monoclinic Cd5Be3S7Te (Cm), [010] axis strained uniaxially by -2% by hybrid DFT (HSE06) => maximum distance from Be to its first-shell neighbors 2.391 Å, mean strain normal to the load axis 0.558 %
monoclinic BeZnSe2 (Cm), [010] axis strained uniaxially by +1.6% by hybrid DFT (HSE06) => maximum distance from Be to its first-shell neighbors 2.297 Å, mean strain normal to the load axis -0.385 %